Computed values

| compound | case | theory | remark | result |
|---|---|---|---|---|
| TiN(100) (clean surface) | reaction MoO2(acac)2 → C10H13MoO6* + H* (by C-H scission, on the surface's metal atoms; MoO2(acac)2 = bis(acetylacetonato)dioxomolybdenum) at a full inhibitor layer of aniline (bound by aniline → C6H6N* + ½ H2; 4.5 per nm²), less one molecule per cell,, A = 1.78 nm² per cell | rev-vdW-DF2//r²SCAN+rVV10 | not checked against measurements; from a constrained structure, not a true saddle; other bonds change too | ΔE‡ relative to the separated reactants 0.41 eV; ΔE‡ shift of the TS level by the inhibitor (inhibited − uninhibited, best site on each) 3.80 eV |
| bare W(110) | reaction Mo(PhEt)2 → C16H19Mo* + H* (by C-H scission; Mo(PhEt)2 = bis(ethylbenzene)molybdenum) at a full inhibitor layer of butanethiol (bound by BuSH → C4H9S* + ½ H2; 6.1 per nm²), 1.48 nm² cell | optB88-vdW//r²SCAN+rVV10 | not checked against measurements; a structure isn't fully relaxed; from a constrained structure, not a true saddle; the inhibitors move aside, over an unknown barrier | ΔE‡ relative to the separated reactants 5.98 eV; ΔE‡ (from the adsorbed state) 6.75 eV; ΔE‡ shift of the TS level by the inhibitor (inhibited − uninhibited, best site on each) 8.87 eV |
| clean (0001) surface of ruthenium | bis(cyclopentadienyl)dimethylhafnium adsorbed on a full inhibitor layer of acetic acid (bound by AcOH → C2H3O2* + ½ H2; 7.6 per nm²), less one molecule per cell,, A = 1.57 nm² per cell | r²SCAN+rVV10 | not checked against measurements | molecular adsorption energy, E(surface + molecule) − E(surface) − E(molecule) -0.50 eV |
| clean (111) surface of copper | bis(ethylcyclopentadienyl)ruthenium adsorbed on a full inhibitor layer of (dimethylamino)dimethyl(octyl)silane (bound by SiMe2(nOct)(NMe2) → SiC12H28N* + ½ H2; 1.3 per nm²), A = 1.48 nm² per cell | r²SCAN+rVV10 | - | closest-contact distance r_min from adsorbate H to inhibitor H 2.15 Å; z-position of the precursor Ru relative to the top heavy atom of the undisturbed layer 1.9 Å; adsorbate net charge from Bader analysis 0.00 e |
| α-cristobalite SiO2(101) with a surface Si-H density of 4.9 nm⁻² | methoxo(methyl)bis(methylcyclopentadienyl)hafnium adsorbed, A = 1.63 nm² per cell | r²SCAN+rVV10 | - | Δμ_z of the cell on adsorption, with z along the outward normal and positive meaning positive end outward -0.27 e Å; vibrational zero-point term in the adsorption energy 0.02 eV; entropy of adsorption in the harmonic approximation at 250 °C and 1 bar -198 J/(mol K) |
| amorphous HfO2 with 6.7 × 10¹⁴ F atoms/cm² | reaction [C4H9S]* + Ru(tmm)(CO)3 → [C4H9S]Ru(tmm)(CO)2* + CO (Ru(tmm)(CO)3 = tricarbonyl(trimethylenemethane)ruthenium) at a full inhibitor layer of butanethiol (bound by BuSH + F* → C4H9S* + HF; 4.2 per nm²), A = 1.19 nm² per cell | optB88-vdW//r²SCAN+rVV10 | not checked against measurements; one patch of a glass that a learned potential made; the slab has a lower form | energy change of reaction from isolated reactants to adsorbed products 1.00 eV; reaction energy including product desorption, relative to the separated reactants 1.25 eV |
| bare amorphous Al2O3 substrate | reaction HfCl4 → HfCl3* + Cl* at a full inhibitor layer of aniline (bound by aniline → C6H6N* + H*; 2.7 per nm²), less one molecule per cell,, at a gas pressure of 10 Pa, in a 1.11 nm² simulation cell | transition-state theory on HSE06-D3(BJ)//r²SCAN+rVV10 | not checked against measurements; one patch of a glass that a learned potential made; with estimated vibrations | E_a(from adsorbed state, 250 °C) in the Arrhenius rate law 1.04 eV; common logarithm of the forward reaction rate coefficient (per second, from the adsorbed state) at 250 °C 3.1; decadic logarithm of the reverse reaction rate constant, k in s⁻¹, at 250 °C 3.0; log10 of the forward rate per site in s⁻¹ at 250 °C, ignoring the reverse reaction 3.0 |
| amorphous Ta2O5 with 4.7 OH/nm² | reaction MoCp2H2 → MoH(C5H5)2* + H* (MoCp2H2 = bis(cyclopentadienyl)dihydridomolybdenum), A = 1.27 nm² per cell | r²SCAN+rVV10 | one patch of a glass that a learned potential made; the slab has a lower form | Mo–O separation at the saddle point for the bond that forms 2.54 Å; H–Ta separation at the saddle point for the bond that forms 1.79 Å; Mo–H separation at the saddle point for the bond that breaks 2.34 Å; minimum possible magnitude of the transition state's imaginary frequency 267 cm^-1 |